Computed values

the reaction CH3CH2OH* → CH3CHOH* + H* on Ir(111) precovered with 1.9 (EtCp) per nm², 1.61 nm² cell by RPBE//rev-vdW-DF2 (remark: it binds differently on the clean surface; the clean surface's cell may differ in width) -> energy of the transition state less that on the clean surface, both relative to the gas -0.02 eV
reaction Si2Cl6* → 2 SiCl3* on Si-terminated tetragonal MoSi2(112) precovered with 3.0 (Cp) per nm², 1.65 nm² cell by rev-vdW-DF2 (remark: this method missed its lab check on clean surfaces' barriers; the surface itself rearranges; the layer rearranges into a higher form than its reference, and a lower one may exist; the search may have missed a lower arrangement of the layer; the clean surface's value is doubtful; DFT didn't follow the whole path; the clean surface's cell may differ in width; further bonds break past the saddle) -> energy of the transition state less that on the clean surface, both relative to the gas 1.44 eV
H loss from SiHCl3* to give SiCl3* and H* on the Si-terminated (10-12) facet of NbSi2 already carrying 9.1 Cl adatoms per nm², 1.53 nm² cell by optB88-vdW//rev-vdW-DF2 (remark: the same calculation in rev-vdW-DF2 missed its lab check on clean surfaces' barriers; the layer has a lower arrangement that the search missed; the surface itself rearranges; counts from the reactant's rearranged layer; the top may be too high, as its layer is in a higher form than the reactant's; the search may have missed a lower arrangement of the layer; may include a further rebuilding of the surface; the clean surface's value is doubtful) -> energy of the transition state less that on the clean surface, both relative to the gas 1.71 eV
decomposition of adsorbed SiH2I2 to adsorbed SiHI2 and adsorbed H on silicon-terminated NiSi2(111) with 15.6 preadsorbed silicon atoms per square nanometer, 1.15 nm² cell by optB88-vdW//rev-vdW-DF2 (remark: the same calculation in rev-vdW-DF2 missed its lab check on clean surfaces' barriers; a lower path, on which other bonds change too, may exist; only an estimate, as no saddle converged; it binds differently on the clean surface) -> energy of the transition state less that on the clean surface, both relative to the gas -0.08 eV
the reaction Ru(C2H5)Cp(CO)2* → RuCp(CO)2* + C2H5* on Ru(0001) precovered with 5.0 C2H5 per nm², 1.59 nm² cell by r2SCAN+rVV10//rev-vdW-DF2 (remark: the same calculation in rev-vdW-DF2 missed its lab check on clean surfaces' barriers; the layer rearranges into a higher form than its reference, and a lower one may exist; the search may have missed a lower arrangement of the layer; it binds differently on the clean surface) -> energy of the transition state less that on the clean surface, both relative to the gas 2.04 eV
SiHCl3* → SiCl3* + H* on δ-Ni2Si(100) (b < a < c), Ni-terminated, 13.4 Si nm⁻² precoverage, 1.05 nm² cell by r2SCAN+rVV10//rev-vdW-DF2 (remark: the same calculation in rev-vdW-DF2 missed its lab check on clean surfaces' barriers; the surface itself rearranges; it binds differently on the clean surface) -> energy of the transition state less that on the clean surface, both relative to the gas 1.79 eV
the reaction SiH4* → SiH3* + H* on Si-terminated tetragonal WSi2(112) precovered with 14.5 O per nm², 1.24 nm² cell by rev-vdW-DF2 (remark: this method missed its lab check on clean surfaces' barriers; the layer has a lower arrangement that the search missed; the barrier may be too high, as the path starts above the reactants' lowest state; the surface itself rearranges; the layer rearranges into a higher form than its reference, and a lower one may exist; may include a further rebuilding of the surface; it binds differently on the clean surface) -> energy of the transition state less that on the clean surface, both relative to the gas 1.59 eV
the reaction SiH3Cl* → SiH3* + Cl* on Si-terminated CoSi2(111) precovered with 5.4 Co per nm², 1.12 nm² cell by rev-vdW-DF2 (remark: this method missed its lab check on clean surfaces' barriers; the barrier may be too low, as DFT didn't follow the whole path; it binds differently on the clean surface) -> energy of the transition state less that on the clean surface, both relative to the gas -2.23 eV
fragmentation of surface-bound Al(C2H5)3 into Al(C2H5)2 and C2H5 adsorbates on Al-terminated Al3Ta(110) after preadsorption of 5.0 × 10¹⁴ I atoms/cm², 1.4 nm² cell by RPBE//rev-vdW-DF2 (remark: the saddle has no imaginary mode on a rigid slab; it binds differently on the clean surface; the clean surface's value is doubtful) -> energy of the transition state less that on the clean surface, both relative to the gas 1.12 eV
oxygen-assisted abstraction Rh(CH2CHCH2)3* + O* → Rh(CH2CHCH2)2(CH2CHCH)* + OH* on Rh(211) precovered with 7.9 O per nm², 1.78 nm² cell by r2SCAN+rVV10//rev-vdW-DF2 (remark: the same calculation in rev-vdW-DF2 missed its lab check on clean surfaces' barriers; the barrier may be far too high, as the path may not begin at the reactant's lowest pose; the layer rearranges into a higher form than its reference, and a lower one may exist; the slab's lower magnetic state isn't used; it binds differently on the clean surface; the clean surface's cell may differ in width) -> energy of the transition state less that on the clean surface, both relative to the gas 3.34 eV
reaction SiH2I2* → SiHI2* + H* on Si-terminated PtSi(011) (axes b < a < c) precovered with 3.8 CH3 per nm², 1.58 nm² cell by optB88-vdW//rev-vdW-DF2 (remark: the same calculation in rev-vdW-DF2 missed its lab check on clean surfaces' barriers; it binds differently on the clean surface) -> energy of the transition state less that on the clean surface, both relative to the gas -0.25 eV
the reaction SiH3N(CH3)2* → SiH2N(CH3)2* + H* on Si-terminated IrSi(011) (axes b < a < c) precovered with 7.6 Cl per nm², 1.57 nm² cell by rev-vdW-DF2 (remark: this method missed its lab check on clean surfaces' barriers; the layer rearranges into a higher form than its reference, and a lower one may exist; it binds differently on the clean surface; the clean surface's value is doubtful) -> energy of the transition state less that on the clean surface, both relative to the gas 1.41 eV